Computed values

## amorphous InGaZnO4, O atom (bonded to 1 In, 1 Ga and 2 Zn; 3.18 Å from the defect) at an O vacancy (charge 0; the missing O was bonded to 1 Ga and 2 Zn; nearest metals Ga at 1.5 Å, Zn at 1.5 Å, Zn at 2.2 Å, Ga at 3.2 Å and Ga at 3.6 Å)
LAK on r²SCAN geometries results
remark: such values missed their lab check; a learned potential made the glass
¹⁷O NMR quadrupolar coupling parameter C_Q: 2.60 MHz

## alpha-Al2O3 in R-3c, antimony-on-aluminum substitution, net spin 1 μB at charge -1 and 0 μB at charge -2
DD-r²SCAN results
remark: such barriers missed their lab check, and real ones can be far lower
electron capture barrier E_b (classical, CCD, initial charge state q = -1): 0.05 eV
Marcus barrier for electron capture in charge state -1: 0.03 eV

## NbAl3 in I4/mmm, O bound to the Nb vacancy
r²SCAN+rVV10 on rescaled r²SCAN geometries results
remark: not checked against measurements
base-10 logarithm of the number of vacancies per host atom needed to bind half of the oxygen atoms at 100 °C: -27.2
base-10 logarithm of the number of vacancies per host atom needed to bind half of the oxygen atoms at 400 °C: -15.4
base-10 logarithm of the number of vacancies per host atom needed to bind half of the oxygen atoms at 800 °C: -9.8

## methylated amorphous SiO2 (a model of SiOCH), with 2.8 Si-CH3 and 1.4 OH per nm², reaction [C10H22Si]H* + RuO4 → [C10H22Si]ORuO2(OH)* at a full inhibitor layer of (dimethylamino)dimethyl(octyl)silane (bound by SiMe2(nOct)(NMe2) + H* → SiC10H23* + C2H7N; 0.7 per nm²), 1.45 nm² cell, gas at 10 Pa
transition-state theory on rev-vdW-DF2//r²SCAN+rVV10 results
remark: not checked against measurements; one patch of a glass that a learned potential made; the slab may have a lower form; with estimated vibrations
Arrhenius activation energy of the reaction from the adsorbed state at 250 °C: 0.84 eV
log10 of the surface reaction rate constant relative to the adsorbed state, k in s⁻¹, T = 250 °C: 4.0
log10 k_r (reverse reaction, k_r in s⁻¹) at 250 °C: 3.0
log10(r_fwd / s⁻¹) per site at 250 °C, reverse reaction neglected: -4.9

## the gas-phase reaction MoCpEt(CO)3 + NH3 → MoCp(NH2)(CO)3 + C2H6
r²SCAN-D4//PBE0-D3(BJ) results
remark: not checked against measurements
ΔrH(298 K): -9.9 kJ mol⁻¹

## hydroxylated anatase TiO2(001) with 4.7 × 10¹⁴ terminal OH cm⁻² and 1.6 × 10¹⁴ adsorbed HF cm⁻², removal of one surface atom as H2O(g), 1.28 nm² cell
r²SCAN+rVV10 results
remark: not checked against measurements; a rebuilt layer, which a real surface needn't reach; an upper bound
removal energy at the easiest site found, with any ligands taken from the surface: 1.11 eV

## lone Au ad-atom on Ir(111)
RPBE results
remark: the same calculation in r2SCAN+rVV10 missed its lab check on metal adatoms
ΔE_ads from the free atom (negative = exothermic): -2.415 eV

## CF2 adsorbed on aminated monoclinic HfO2(001), with 3.8 bridging NH2 and 3.8 bridging OH per nm², coverage 0.95 per nm², intact
r²SCAN+rVV10 results
remark: the surface is metastable, as it has a lower form; at best metastable, as a reacted form is lower in r2SCAN+rVV10; a bond of the surface opens
closest bonding distance of adsorbate C to surface Hf: 2.29 Å
closest bonding distance of adsorbate C to surface N: 1.50 Å
largest change in carbon-fluorine bond length on adsorption: 0.084 Å

## the reaction Mo(acac)3(g) + 27/10 SiH4(g) → Mo(s) + 27/10 SiH3OC(CH3)(CHC(CH3)(O))(g) + 3/10 CO2(g) + 6/5 CH4(g), acac: acetylacetonate
r²SCAN+rVV10//rev-vdW-DF2 results
remark: this method missed its lab check, putting depositions too far uphill
reaction energy without zero-point or thermal corrections: -0.70 eV
Δ_rG at 200 °C, p_i = 1 bar for every gas: -1.09 eV
Δ_rG at 300 °C, p_i = 1 bar for every gas: -1.22 eV
Δ_rG at 400 °C, p_i = 1 bar for every gas: -1.34 eV

## free-standing (001) slab of monoclinic (P21/c) ZrO2 with 6 cation layers, with 2 × (O replaced by NH) on each face per 27 Å² cell
HSE06 on r²SCAN+rVV10 geometries results
remark: not checked against measurements; sensitive to the arrangement of H
magnitude of the vacuum-level step across the film: 0.00 eV
IE shift vs. bare film (from bulk E_v, avg. of both faces): -1.80 eV

## Ga/Nb co-doped tetragonal ZrO2 (P42/nmc) with 6.25% Ga and 6.25% Nb on the cation sites, stress-free, one quasi-random Zr28Ga2Nb2O64 cell
HSE06 on r²SCAN+rVV10 geometries results
remark: the same calculation in r2SCAN+rVV10 missed its lab check
energy above the polar orthorhombic phase (Pca2_1): 2.2 meV per formula unit

## Sn-doped SrTiO3 perovskite (5 Sn replacing Ti per 8 f.u.), one quasi-random cell, stress-free, space group P1, pseudocubic axes a ≤ b ≤ c
PBEsol results
remark: not checked against measurements
lattice constant a: 3.981 Å
lattice parameter b: 3.990 Å
cell length c: 3.994 Å
cell volume per formula unit: 63.43 Å^3
average bond angle at anions shared by neighboring octahedra: 161.1 °
largest deviation of α, β or γ from 90°: 0.1 °

## surface step cyclo[CH2CH2CH2CH2CH2CH2CHCH]* → cyclo[CH2CH2CH2CHCH2CH2CHCH]* + H* on the Al-terminated θ-CuAl2(001) surface
harmonic transition-state theory on r²SCAN+rVV10//rev-vdW-DF2 results
remark: the same calculation in rev-vdW-DF2 missed its lab check on barriers
log10(k_f/s⁻¹) at 200 °C: -6.6
log10(k_f/s⁻¹) at 300 °C: -3.3
log10(k_f/s⁻¹) at 400 °C: -1.0
common logarithm of the rate constant of the back reaction in s⁻¹ per site, at 300 °C and unit coverages: 2.2
log10 of the reactive sticking probability at 300 °C: -9.6

## NiAl(110) (clean surface), surface Ni atom (bonded to 6 Al and 4 Ni, and to Ta of the adsorbate; 0.1 Å below the adsorbate-free surface's top heavy atom) beside intact adsorbed TaCl5, coverage 1.08 per nm²
r²SCAN ΔSCF on r²SCAN+rVV10 geometries results
remark: its lab check passed, but had no case like this
binding energy of the Ni 2p3/2 photoemission line (zero at the Fermi level, calibrated using one measured line): 853.43 eV
Ni 2p3/2 binding energy shift relative to the substrate peak: 0.55 eV
Ni 2p3/2 CLS in the initial-state approximation, relative to the substrate peak: 0.65 eV
relaxation contribution to the Ni 2p3/2 chemical shift with respect to the substrate peak: -0.10 eV

## aqueous cleavage of the Si-C bond of Si(CH2SiH3)(OH)2-CH2SiH3 (a cluster model of SiC or SiCO) by water (helped by H2PO4⁻), 3 further explicit waters, etchant at 1 mol/L, dissociative path
r²SCAN-D4/SMD//B3LYP-D4 results
remark: this method missed its lab check
Gibbs free energy of the reactant complex relative to the separated reactants at 25 °C: 6.6 kJ mol⁻¹
Gibbs energy of the first transition state relative to the separated reactants (Si-C breaks and 2 H transfers, 25 °C): 133.5 kJ/mol
free energy of the bond-cleaved intermediate (no replacement group bound) with respect to the isolated reactants at 25 °C: 93.6 kJ mol⁻¹
free energy of the product complex with respect to the isolated reactants at 25 °C: -80.9 kJ mol⁻¹

## gas-phase dissociative electron attachment e⁻ + MoCpF2 → MoF2⁻ + Cp
ωB97M-V//ωB97X-D3(BJ) results
remark: not checked against measurements; a ground state's spin is unsure
thermochemical onset at 0 K: 2.28 eV

## single Cu adatom at a B-type step on Cu(111)
transition-state theory on r²SCAN+rVV10 results
remark: this method missed its lab check on barriers
periphery-diffusion hopping rate per path along the foot of the step at 25 °C: 3.2e+06 s⁻¹
periphery-diffusion hopping rate per path along the foot of the step at 100 °C: 4.8e+07 s⁻¹
periphery-diffusion hopping rate per path along the foot of the step at 250 °C: 1.1e+09 s⁻¹
periphery-diffusion hopping rate per path along the foot of the step at 400 °C: 5.9e+09 s⁻¹

## tetragonal (P42/nmc) Hf0.5Zr0.5O2:Al with Al at a cation-site fraction of 6.25% and compensating V_O at an O-site fraction of 1.56%, clamped to the polar phase's (001) plane at -2% biaxial strain, in its own lowest orientation, one quasi-random Hf15Zr15Al2O63 cell
r2SCAN results
remark: the same calculation in r2SCAN+rVV10 missed its lab check
energy relative to the polar orthorhombic Pca2_1 film: 14.4 meV per formula unit

## OsAl in Pm-3m, osmium vacancy
PBEsol results
remark: the same calculation in r2SCAN missed its lab check on diffusion in compounds
effective defect formation energy in the stoichiometric compound at 300 °C: 1.52 eV

## ion-pair production in the gas phase (e + SiCl3(OAc) → SiCl3⁺ + OAc⁻ + e)
r²SCAN-D4//ωB97X-D3(BJ) results
remark: not checked against measurements
thermochemical onset at 0 K: 9.58 eV

## bare Ru(0001), tetrakis(dimethylamido)hafnium adsorbed on a full inhibitor layer of butylphosphonic acid (bound by BuPO3H2 → PC4H10O3* + ½ H2; 5.7 per nm²), less one molecule per cell,, 1.57 nm² cell
r²SCAN+rVV10 results
remark: the reference layer relaxed to a lower form
shortest nitrogen–hydrogen distance, from the molecule to an inhibitor: 2.58 Å
precursor Hf height relative to the top of the undisturbed layer (highest heavy atom): 2.6 Å
net Bader charge on the adsorbed molecule: 0.02 e

## wurtzite AlN doped with 33.3% Y on the cation sites, (0001) film at +2% biaxial strain, one quasi-random Al32Y16N48 cell
PBEsol results
remark: the same calculation in r2SCAN+rVV10 missed its lab check
electromechanical coupling coefficient k_t²: 20.0 %

## gaseous GaS, name: gallium monosulfide
ωB97X-D3(BJ) results
ZPE: 0.029 eV
harmonic frequency: 465 cm-1

## beta-SiC, oxygen-on-carbon substitution, 3C polytype, charge +1, spin 1/2, about Td symmetry, nucleus: Si with 4 C at 1.88 to 1.92 Å, 2.99 Å from the atom with the most spin, mean of 12 alike
HSE06 results
remark: the cell is far too small for this state; the isotropic part lacks core polarization
A_iso(²⁹Si): -0.92 MHz
²⁹Si anisotropic HFCC A_aniso (A∥ = A_iso + 2A_aniso): -0.38 MHz

## the gas-phase dissociative ionization e⁻ + ZrBr3 → ZrBr2 + Br⁺ + 2 e⁻
ωB97M-V//ωB97X-D3(BJ) results
remark: not checked against measurements
thermochemical onset at 0 K: 16.19 eV

## gaseous PO(OMe), name: methoxooxophosphorus
ωB97M-V without VV10//ωB97X-D3(BJ) results
permanent dipole moment (PDM): 2.34 D

## diamond-cubic Ge, indium interstitial migration, path: the lowest for long-range travel, charge +1
r2SCAN results
remark: a rival form or path lies close; this method missed its lab check
migration volume (positive if pressure raises the barrier): 5.9 Å^3
strain derivative of the migration barrier for biaxial strain in the (001) plane (tensile positive), minimum over orientations: -37 meV/%
rate of change of the diffusion barrier with equibiaxial tensile strain in the (001) plane, highest value over orientations: -30 meV/%
smallest signed change in migration barrier per unit tensile strain over all orientations, uniaxial stress along [110]: -54 meV/%
(∂E_m/∂ε)_max over orientations, uniaxial stress along [110], tension positive: 18 meV/%

## C2H6(ads) on TiSi2(021) (C49 structure, Si termination, a < c < b)
detailed balance with unit sticking on r²SCAN+rVV10//rev-vdW-DF2 results
remark: the same calculation in rev-vdW-DF2 missed its lab check on binding energies
log10 of the rate constant for desorption in s⁻¹ at 200 °C: 11.9
log10 of the rate constant for desorption in s⁻¹ at 300 °C: 12.1
log10 of the rate constant for desorption in s⁻¹ at 400 °C: 12.2

## gas-phase dissociative electron attachment e⁻ + GeCl2(OMe) → GeCl2⁻ + OCH3
r²SCAN-D4//ωB97X-D3(BJ) results
remark: not checked against measurements
thermochemical onset at 0 K: 0.17 eV

## Si–Si bond breaking by F⁻ attack on SiHF2-SiH3 in water (cluster model for Si), 3 further explicit waters, etchant at 1 mol/L, associative path
DLPNO-CCSD(T)/CBS//B3LYP-D4 plus ωB97M-V/SMD solvation results
remark: this method missed its lab check
Gibbs free energy of the reactant complex relative to the separated reactants at 25 °C: 37.1 kJ mol⁻¹
ΔG‡(TS1) vs. separated reactants (Si–F formation, 25 °C): 33.9 kJ mol⁻¹
Gibbs free energy of the first intermediate (adduct) relative to the separated reactants at 25 °C: -8.0 kJ mol⁻¹
G(TS2) − ΣG(isolated reactants) for the Si–O bond-forming step at 25 °C: 27.0 kJ mol⁻¹
relative Gibbs energy of the adduct INT2 (25 °C, separated reactants as zero): 24.9 kJ mol⁻¹
Gibbs energy of the third transition state relative to the separated reactants (Si-Si breaks, 25 °C): 65.5 kJ/mol

## interstitial O2 molecule in amorphous In-Ga-Zn oxide (In:Ga:Zn = 5:1:6), at a site beside a void where it rests at charge 0 as a triplet O2 molecule, with O bonded to no metal, and O bonded to In at 2.60 Å, Fermi level at the conduction band minimum, against O2 gas
HISS results
remark: a learned potential made the glass; not checked against measurements, and a related check on crystals missed; without dispersion; one site in one model
charged-state formation energy (q = 0): 1.21 eV
charged-state formation energy (q = -1): -0.02 eV
charged-state formation energy (q = -2): -0.59 eV

## an isolated pair of neutral Sr and Pd atoms, lowest electronic state found, relative to the separate atoms
scalar-relativistic ωB97M-V results
remark: not checked against measurements
pair interaction energy at an interatomic distance of 0.3 Å: 10451.5 eV
pair interaction energy at an interatomic distance of 0.35 Å: 7101.7 eV
pair interaction energy at an interatomic distance of 0.4 Å: 5040.4 eV
pair interaction energy at an interatomic distance of 0.45 Å: 3540.9 eV
pair interaction energy at an interatomic distance of 0.5 Å: 2552.1 eV
pair interaction energy at an interatomic distance of 0.6 Å: 1440.6 eV